Calculated properties

When Cs2NiF5 in #123 is calculated with r2SCAN+U, the electric field gradient Vzz at Cs is 13.0 ×10²¹ V/m², the cesium electric field gradient (EFG) asymmetry parameter is 0.55, the magnitude of e²qQ/h at the Cs site is 1.08 MHz, the highest nuclear quadrupole resonance frequency of cesium is 0.224 MHz, the electric field gradient Vzz at Ni is -8.85 ×10²¹ V/m² and the nickel electric field gradient (EFG) asymmetry parameter is 0.00.
We ran DFT-r2SCAN on CdTh(PO4)2 in #2 and found that its electric field gradient Vzz at Cd is -6.82 ×10²¹ V/m², its cadmium electric field gradient (EFG) asymmetry parameter is 0.85, its electric field gradient Vzz at Th is -12.5 ×10²¹ V/m², its thorium electric field gradient (EFG) asymmetry parameter is 0.83, its magnitude of e²qQ/h at the Th site is 943 MHz and its highest nuclear quadrupole resonance frequency of thorium is 257 MHz.
We ran DFT-r2SCAN on orthorhombic KCN in #59 and found that its electric field gradient Vzz at N is -9.06 ×10²¹ V/m², its nitrogen electric field gradient (EFG) asymmetry parameter is 0.03, its magnitude of e²qQ/h at the N site is 4.48 MHz and its highest nuclear quadrupole resonance frequency of nitrogen is 3.39 MHz.
When CaCuGe2O6 in #14 is calculated with r2SCAN+U, the electric field gradient Vzz at Ca is -3.53 ×10²¹ V/m², the calcium electric field gradient (EFG) asymmetry parameter is 0.36, the magnitude of e²qQ/h at the Ca site is 3.48 MHz, the highest nuclear quadrupole resonance frequency of calcium is 0.735 MHz, the electric field gradient Vzz at Cu is -17.1 ×10²¹ V/m² and the copper electric field gradient (EFG) asymmetry parameter is 0.53.
We ran DFT-r2SCAN on Ta3NiC in Cmcm and found that its electric field gradient Vzz at Ni is -6.43 ×10²¹ V/m², its nickel electric field gradient (EFG) asymmetry parameter is 0.40, its magnitude of e²qQ/h at the Ni site is 25.2 MHz, its highest nuclear quadrupole resonance frequency of nickel is 12.9 MHz, its electric field gradient Vzz at C is 0.16 ×10²¹ V/m² and its carbon electric field gradient (EFG) asymmetry parameter is 0.88.
When Ca4Ni3Ga in #25 is calculated with DFT-r2SCAN, the electric field gradient Vzz at Ga is 5.88 ×10²¹ V/m², the gallium electric field gradient (EFG) asymmetry parameter is 0.91, the magnitude of e²qQ/h at the Ga site is 24.3 MHz and the highest nuclear quadrupole resonance frequency of gallium is 13.7 MHz.
We ran DFT-r2SCAN on Y3In3Al2 in #63 and found that its electric field gradient Vzz at Al is 1.16 ×10²¹ V/m², its aluminum electric field gradient (EFG) asymmetry parameter is 0.14, its magnitude of e²qQ/h at the Al site is 4.11 MHz and its highest nuclear quadrupole resonance frequency of aluminum is 1.23 MHz.
We ran DFT-r2SCAN on MgMnZrS4 in Imma and found that its electric field gradient Vzz at Mg is -0.67 ×10²¹ V/m², its magnesium electric field gradient (EFG) asymmetry parameter is 0.85, its magnitude of e²qQ/h at the Mg site is 3.22 MHz, its highest nuclear quadrupole resonance frequency of magnesium is 0.873 MHz, its electric field gradient Vzz at Mn is 2.89 ×10²¹ V/m² and its manganese electric field gradient (EFG) asymmetry parameter is 0.13.
We ran r2SCAN+rVV10 on C8H18S2Te in C2/c and found that its electric field gradient Vzz at Te is -105 ×10²¹ V/m², its tellurium electric field gradient (EFG) asymmetry parameter is 0.31, its electric field gradient Vzz at S is -21.2 ×10²¹ V/m², its sulfur electric field gradient (EFG) asymmetry parameter is 0.70, its magnitude of e²qQ/h at the S site is 35.6 MHz and its highest nuclear quadrupole resonance frequency of sulfur is 19.2 MHz.
When TlMnSe2 in #166 is calculated with DFT-r2SCAN, the electric field gradient Vzz at Tl is -8.97 ×10²¹ V/m², the thallium electric field gradient (EFG) asymmetry parameter is 0.00, the electric field gradient Vzz at Mn is 0.65 ×10²¹ V/m², the manganese electric field gradient (EFG) asymmetry parameter is 0.00, the magnitude of e²qQ/h at the Mn site is 5.20 MHz and the highest nuclear quadrupole resonance frequency of manganese is 1.56 MHz.
We ran r2SCAN+U on Ba7Fe(BO3)6 in R-3 and found that its electric field gradient Vzz at Fe is 1.01 ×10²¹ V/m², its iron electric field gradient (EFG) asymmetry parameter is 0.00, its electric field gradient Vzz at B is 2.59 ×10²¹ V/m², its boron electric field gradient (EFG) asymmetry parameter is 0.21, its magnitude of e²qQ/h at the B site is 2.54 MHz and its highest nuclear quadrupole resonance frequency of boron is 1.28 MHz.
When ThRu4As12 in Im-3 is calculated with DFT-r2SCAN, the electric field gradient Vzz at Th is 0.00 ×10²¹ V/m², the electric field gradient Vzz at Ru is 4.35 ×10²¹ V/m², the ruthenium electric field gradient (EFG) asymmetry parameter is 0.00, the magnitude of e²qQ/h at the Ru site is 48.4 MHz, the highest nuclear quadrupole resonance frequency of ruthenium is 14.5 MHz and the electric field gradient Vzz at As is -15.6 ×10²¹ V/m².
We ran DFT-r2SCAN on Rb4Hg2O in C2/m and found that its electric field gradient Vzz at O is -0.61 ×10²¹ V/m², its oxygen electric field gradient (EFG) asymmetry parameter is 0.97, its magnitude of e²qQ/h at the O site is 0.375 MHz and its highest nuclear quadrupole resonance frequency of oxygen is 0.100 MHz.
We ran DFT-r2SCAN on HfTiCAs in #186 and found that its electric field gradient Vzz at Hf is 0.83 ×10²¹ V/m², its hafnium electric field gradient (EFG) asymmetry parameter is 0.00, its magnitude of e²qQ/h at the Hf site is 67.8 MHz, its highest nuclear quadrupole resonance frequency of hafnium is 14.5 MHz, its electric field gradient Vzz at Ti is -0.91 ×10²¹ V/m² and its titanium electric field gradient (EFG) asymmetry parameter is 0.00.
When ZrRhIr in P63/mmc is calculated with DFT-r2SCAN, the electric field gradient Vzz at Zr is 3.11 ×10²¹ V/m², the zirconium electric field gradient (EFG) asymmetry parameter is 0.00, the magnitude of e²qQ/h at the Zr site is 13.2 MHz, the highest nuclear quadrupole resonance frequency of zirconium is 3.97 MHz, the electric field gradient Vzz at Rh is 12.3 ×10²¹ V/m² and the rhodium electric field gradient (EFG) asymmetry parameter is 0.00.
We ran r2SCAN+rVV10 on RbGeH2 in #5 and found that its electric field gradient Vzz at Rb is -1.70 ×10²¹ V/m², its rubidium electric field gradient (EFG) asymmetry parameter is 0.30, its magnitude of e²qQ/h at the Rb site is 5.49 MHz, its highest nuclear quadrupole resonance frequency of rubidium is 2.79 MHz, its electric field gradient Vzz at Ge is -11.5 ×10²¹ V/m² and its germanium electric field gradient (EFG) asymmetry parameter is 0.54.
When LaYRh6B4 in #47 is calculated with DFT-r2SCAN, the electric field gradient Vzz at La is 36.3 ×10²¹ V/m², the lanthanum electric field gradient (EFG) asymmetry parameter is 0.00, the magnitude of e²qQ/h at the La site is 181 MHz, the highest nuclear quadrupole resonance frequency of lanthanum is 38.7 MHz, the electric field gradient Vzz at Y is 9.23 ×10²¹ V/m² and the yttrium electric field gradient (EFG) asymmetry parameter is 0.09.
When BaY2O4 in #63 is calculated with DFT-r2SCAN, the electric field gradient Vzz at Ba is -6.23 ×10²¹ V/m², the barium electric field gradient (EFG) asymmetry parameter is 0.76, the magnitude of e²qQ/h at the Ba site is 35.6 MHz, the highest nuclear quadrupole resonance frequency of barium is 19.4 MHz, the electric field gradient Vzz at Y is -7.53 ×10²¹ V/m² and the yttrium electric field gradient (EFG) asymmetry parameter is 0.98.
When Rb2ZrSi2O7 in P21/m is calculated with DFT-r2SCAN, the electric field gradient Vzz at Zr is 3.42 ×10²¹ V/m², the zirconium electric field gradient (EFG) asymmetry parameter is 0.13, the magnitude of e²qQ/h at the Zr site is 14.5 MHz and the highest nuclear quadrupole resonance frequency of zirconium is 4.35 MHz.
When ScRhZn in #63 is calculated with DFT-r2SCAN, the electric field gradient Vzz at Sc is 2.78 ×10²¹ V/m², the scandium electric field gradient (EFG) asymmetry parameter is 0.15, the magnitude of e²qQ/h at the Sc site is 14.8 MHz, the highest nuclear quadrupole resonance frequency of scandium is 3.16 MHz, the electric field gradient Vzz at Rh is 6.68 ×10²¹ V/m² and the rhodium electric field gradient (EFG) asymmetry parameter is 0.60.
When NbRhPdAu in I-4m2 is calculated with DFT-r2SCAN, the electric field gradient Vzz at Pd is 1.96 ×10²¹ V/m², the palladium electric field gradient (EFG) asymmetry parameter is 0.00, the magnitude of e²qQ/h at the Pd site is 31.3 MHz and the highest nuclear quadrupole resonance frequency of palladium is 9.40 MHz.
We ran DFT-r2SCAN on Zr3PdPt2ZnAl2 in #38 and found that its electric field gradient Vzz at Pd is 7.47 ×10²¹ V/m², its palladium electric field gradient (EFG) asymmetry parameter is 0.31, its magnitude of e²qQ/h at the Pd site is 119 MHz, its highest nuclear quadrupole resonance frequency of palladium is 35.1 MHz, its electric field gradient Vzz at Zn is 1.89 ×10²¹ V/m² and its zinc electric field gradient (EFG) asymmetry parameter is 0.80.
We ran DFT-r2SCAN on Ba5Mg in #65 and found that its electric field gradient Vzz at Mg is 1.02 ×10²¹ V/m², its magnesium electric field gradient (EFG) asymmetry parameter is 0.09, its magnitude of e²qQ/h at the Mg site is 4.92 MHz and its highest nuclear quadrupole resonance frequency of magnesium is 1.47 MHz.
When Ca2Ir2InSn3 in #8 is calculated with DFT-r2SCAN, the electric field gradient Vzz at In is 11.2 ×10²¹ V/m², the indium electric field gradient (EFG) asymmetry parameter is 0.13, the magnitude of e²qQ/h at the In site is 209 MHz and the highest nuclear quadrupole resonance frequency of indium is 34.9 MHz.